First-principles data

| crystal | symmetry | case | theory | remark | result |
|---|---|---|---|---|---|
| zircon-type hafnium orthosilicate | - | Sn-on-Hf substitution (Sn_Hf), charge +1, spin 1/2, about C1 symmetry, nucleus: O with 1 Si at 1.66 Å and 1 Hf at 2.12 Å, with the most spin | DD-PBE0 on HSE06 geometries | - | isotropic ¹⁷O hyperfine coupling a -58.0 MHz; axial ¹⁷O hyperfine coupling b (A∥ = a + 2b) -96.3 MHz; quadrupole coupling eQVzz/h of ¹⁷O -10.3 MHz; net spin on the atom (in its Voronoi cell) 0.603 electrons |
| monoclinic gallium(III) oxide | - | C–Li defect pair (C_O–Li_Ga), charge +1, spin 1/2, on the Ga site with 6 O at a mean 2.00 Å and the O site with 4 Ga at a mean 2.01 Å, about Cs symmetry, nucleus: O with 4 Ga at 1.85 to 2.09 Å, 3.87 Å from the atom with the most spin, mean of 2 alike | DD-PBE0 on HSE06 geometries | this charge is never the stable one | isotropic ¹⁷O hyperfine coupling a -4.29 MHz; axial ¹⁷O hyperfine coupling b (A∥ = a + 2b) -0.97 MHz; quadrupole coupling eQVzz/h of ¹⁷O -2.81 MHz; net spin on the atom (in its Voronoi cell) 0.005 electrons |
| monoclinic ZrO2 | P21/c | vanadium (V, which isn't a vacancy) on Zr's site, charge -1, spin 1, about C1 symmetry, nucleus: O with 1 V at 2.02 Å and 2 Zr at 2.03 to 2.13 Å, 2.02 Å from the atom with the most spin | HSE | - | isotropic ¹⁷O hyperfine coupling a 1.11 MHz; axial ¹⁷O hyperfine coupling b (A∥ = a + 2b) -1.15 MHz; quadrupole coupling eQVzz/h of ¹⁷O -1.28 MHz; field-gradient asymmetry η 0.87; net spin on the atom (in its Voronoi cell) 0.013 electrons; net p spin on the atom (in its PAW sphere) -0.004 electrons |
| monoclinic HfO2 | P21/c | Ca on Hf's site next to interstitial H, charge 0, spin 1/2, about C1 symmetry, nucleus: O with 1 H at 1.78 Å, 2 Hf at 2.02 to 2.07 Å and 1 Ca at 2.24 Å, 2.76 Å from the atom with the most spin | r2SCAN on HSE06 geometries | this charge is never the stable one; in a test radical the isotropic part was over 25% off the all-electron value | isotropic ¹⁷O hyperfine coupling a -4.91 MHz; axial ¹⁷O hyperfine coupling b (A∥ = a + 2b) -4.03 MHz |